Simulation summary

Compound, Symmetry, Case, Theory, Mobility of holes computed using the full matrix elements [cm² V⁻¹ s⁻¹]
rock-salt MgSe, "Fm3̄m, No. 225", carriers: holes, "full matrix elements in PBEsol, on HSE06's bands", 28